We ran ωB97M-V//r2SCAN+rVV10 on H2 adsorbed on amorphous HfO2 with 6.7 OH/nm² after O-H* + Ru(cymene)(chd) → O-Ru(cymene)(chd·H)* (1.19 nm² cell) (remark: not checked against measurements; one patch of a glass that a learned potential made) and found that its non-dissociative adsorption energy (negative if bound) is -0.16 eV.